DFT results

gas-phase reaction SiH3OCH(CH2N(CH3)2)(CH3) → Hdmap + SiH2, Hdmap: 1-dimethylamino-2-propanol by rev-vdW-DF2//PBE0-D3(BJ) (remark: not checked against measurements) -> reaction enthalpy at 298 K 304.9 kJ/mol
gas-phase reaction Ti(CH3)2Cp2 → Ti(CH2)Cp2 + CH4 by ωB97M(2)//PBE0-D3(BJ) (remark: not checked against measurements) -> reaction enthalpy at 298 K 76.2 kJ/mol